HSE06 run on orthorhombic KNa2AuO2 [Ibam] finished: calculated band gap = 2.84 eV
r2SCAN run on SrBe2BO4F [P31c] finished: shear modulus = 112 GPa, Young's modulus = 275 GPa
r2SCAN run on orthorhombic V5Re4S [Cmcm] finished: energy of formation = -0.49 eV per atom
HSE06 run on orthorhombic Ba3GeS4 [Pmn21] finished: energy of formation = -1.82 eV per atom
r2SCAN run on (100)-oriented monoclinic Ag2HgSiSe2S2 surface [C2] finished: surface energy = 0.26 J/m²
r²SCAN+rVV10 run on LiGa2SbSe2 [P63mc] finished: volume = 25.1 Å³ per atom
r2SCAN run on Cs2RbLaF6 [P21/c] finished: volume = 24.0 Å³ per atom
the study of a defect (r²SCAN, against HSE06's band edges) run on trigonal Li2Ca2Sn2Te5 [P-3m1], interstitial H (H_i) finished: defect's formation energy in mid-gap, under the growth that favours it = 1.70 eV